Simulation summary

According to r²SCAN+rVV10, the band of the antisymmetric In-C stretch of CH3 bonded to In (mixed with the bend of OH bonded to In and Si; one mode per cell) at the reacting site after the step O-SiMe3* + InMe3 → O-InMe2* + SiMe4 (earlier: SiMe3(NMe2) binds at O-H and loses NMe2 as HNMe2) on α-cristobalite SiO2(101) with 4.9 single silanols per nm² (1.6 nm² cell) (remark: the product may have lower forms; less sure, as it couples to atoms that were held) has a contribution of the assigned motion to the band of 63 %.